With r2SCAN meta-GGA, we obtain for MgNa2SiSe4 [I-42m] a formation enthalpy of -1.05 eV/atom.
With DFT-LDA, we obtain for BaAu [P63/mmc] a formation enthalpy of -0.61 eV/atom.
With r2SCAN-L, we obtain for Pd3Ga2B [Pmm2] a formation enthalpy of -0.26 eV/atom.
With HSE06 hybrid DFT, we obtain for CsLaTi2O6 [C2/m] a formation enthalpy of -3.08 eV/atom.
With optPBE-vdW, we obtain for hexagonal antiperovskite Ba3NBi a formation enthalpy of -0.96 eV/atom.
With GGA-PBEsol, we obtain for Y6Al5InO18 [Cm] a formation enthalpy of -3.22 eV/atom.
Calculations on ZrTi3C2S2 [P3m1] with GGA-PBEsol yield a formation enthalpy of -1.40 eV/atom.
With MACE-MPA-0 (machine-learned potential), we obtain for ZrAu [P4/nmm] a formation enthalpy of -0.51 eV/atom.
With PET-OMat-S (machine-learned potential), we obtain for Sc2TiN3 [P-3m1] a formation enthalpy of -1.91 eV/atom.
Calculations on HgCd4Se5 [R3m] with TM (remark: doubtful: it includes the strain energy of another functional's geometry) yield a formation enthalpy of -0.44 eV/atom.
Calculations on V4FeW3 [Im-3m] with HSE06 hybrid DFT yield a formation enthalpy of 0.05 eV/atom.
Calculations on MgNi2B2 [I4/mmm] with r2SCAN meta-GGA yield a formation enthalpy of -0.26 eV/atom.
Calculations on K2AuCuTe2 [P-6m2] with GGA-PBEsol yield a formation enthalpy of -0.57 eV/atom.
Calculations on As4O7 [P-1] with DFT-LDA yield a formation enthalpy of -1.23 eV/atom.
With HSE06 hybrid DFT, we obtain for TiPtRhZn [I-4m2] (remark: doubtful: it includes the strain energy of another functional's geometry) a formation enthalpy of -0.99 eV/atom.
Calculations on PtCuAl [Ama2] with WC (remark: doubtful: it includes the strain energy of another functional's geometry) yield a formation enthalpy of -0.59 eV/atom.